Calculated properties

crystal	case	theory	remark	result
the aqueous cleavage of the Si-N bond of Si(NH2)2(OH)-NHSiH3 (a cluster model of silicon nitride) by water (helped by H3PO4)	3 further explicit waters, etchant at 1 mol/L, associative path	ωB97M-V/SMD//B3LYP-D4	this method missed its lab check	electronic energy of TS4 (H transfer) relative to the separated reactants -110.4 kJ/mol; electronic energy of the adduct formed as the fourth intermediate, taking the reactants at infinite separation as zero -131.9 kJ/mol; electronic energy of the fifth transition state (Si–O bond breaking) relative to the isolated reactants -103.0 kJ/mol; E_el(INT5, adduct) − E_el(separated reactants) -139.3 kJ/mol; electronic energy of the sixth transition state relative to the separated reactants (H transfer) -94.8 kJ/mol; electronic energy of the sixth intermediate relative to the separated reactants (adduct) -108.9 kJ/mol
F⁻ attack on a SiF₃-OSi(OH)F₂ cluster representing SiO₂ with Si–O bond rupture in aqueous medium	with 3 extra explicit water molecules and 1 M etchant, via an associative route	ωB97M-V/SMD//B3LYP-D4	this method missed its lab check; the vibrations don't confirm a saddle	ΔE_el(separated reactants → TS4, Si–O scission) -102.9 kJ/mol
Si-O hydrolysis aided by F⁻ (aqueous, SiO₂ modeled as the cluster SiF₃-OSiH₃)	with 3 extra explicit water molecules and 1 M etchant, via an associative route	ωB97M-V/SMD//B3LYP-D4	this method missed its lab check	electronic energy of the fourth transition state relative to the separated reactants (Si-F breaks and H transfer) -51.4 kJ/mol; electronic energy of the adduct formed as the fourth intermediate, taking the reactants at infinite separation as zero -83.9 kJ/mol; electronic energy of the fifth transition state relative to the separated reactants (3 H transfers) -36.9 kJ/mol; E_el(INT5, adduct) − E_el(separated reactants) -41.0 kJ/mol; electronic energy of the sixth transition state relative to the separated reactants (Si-O breaks) -35.3 kJ/mol; electronic energy of the product complex relative to the isolated reactants -73.9 kJ/mol
reaction of the HF₂⁻ anion with SiF₃–OSiF₃ (model compound for SiO₂) that cleaves the Si–O linkage in water	with 3 extra explicit water molecules and 1 M etchant, via an associative route	ωB97M-V/SMD//B3LYP-D4	this method missed its lab check	electronic energy of the fourth transition state relative to the separated reactants (Si-F forms and H transfer) -104.0 kJ/mol; electronic energy of the adduct formed as the fourth intermediate, taking the reactants at infinite separation as zero -142.2 kJ/mol; electronic energy of the fifth transition state relative to the separated reactants (Si-O breaks and H transfer) -115.8 kJ/mol; electronic energy of the product complex relative to the isolated reactants -146.5 kJ/mol
Si–Si oxidation reaction between the HO₂⁻ anion and the Si(SiH₃)F₂–SiH₃ molecular cluster model of silicon in water	multistep oxidation in 1 M etchant with 3 extra explicit solvent waters	ωB97M-V/SMD//B3LYP-D4	this method missed its lab check	electronic energy of the fourth transition state relative to the separated reactants (Si-O forms, Si-Si breaks, O-O breaks and H transfer) -77.4 kJ/mol; electronic energy of the product complex relative to the isolated reactants -670.8 kJ/mol
the aqueous cleavage of the Ge-Ge bond of GeHF2-GeH3 (a cluster model of germanium) by HF2⁻	3 further explicit waters, etchant at 1 mol/L, associative path	ωB97M-V/SMD//B3LYP-D4	this method missed its lab check	electronic energy of the fourth transition state relative to the separated reactants (2 H transfers) 60.1 kJ/mol; electronic energy of the product complex relative to the isolated reactants -56.0 kJ/mol
H₃O⁺-assisted cleavage of the Si–N bond by HF in water for the Si(CH₃)(NH₂)₂-NHSiH₃ cluster model of SiCN	explicit solvation by 3 extra waters, 1 molar etchant in preassociated form, associative channel	ωB97M-V/SMD//B3LYP-D4	this method missed its lab check; no saddle was found, so a constrained structure stands in for it	ΔE_el(separated reactants → TS4, Si–N scission) -129.3 kJ/mol
the aqueous cleavage of the Sn-O bond of Sn(CH3)(OH)2-OSn(OH)2CH3 (a cluster model of a tin-oxo resist) by two HF	3 further explicit waters, etchant at 1 mol/L, its parts already together, a path on which the metal first binds the new group	ωB97M-V/SMD//B3LYP-D4	this method missed its lab check; includes the metal's uptake of water; the metal may hold too few waters; forms with a further bridge, which can be much lower, were left out	electronic energy of the fourth transition state relative to the separated reactants (3 H transfers) -116.9 kJ/mol; electronic energy of the fourth intermediate relative to the separated reactants (with the bond whole and a new group other than water on the metal) -148.0 kJ/mol; electronic energy of the fifth transition state (Sn–O bond breaking) relative to the isolated reactants -106.1 kJ/mol; electronic energy of the product complex relative to the isolated reactants -121.4 kJ/mol
aqueous cleavage of the Sb-O bond of Sb(OH)2-OSb(OH)2 (a cluster model of the native oxide of a III-V compound of Sb) by water	in neat water with 3 additional explicit waters, associative route	ωB97M-V/SMD//B3LYP-D4	this method missed its lab check; no saddle was found, so a constrained structure stands in for it	ΔE_el(separated reactants → TS4, Sb–O scission) -25.2 kJ/mol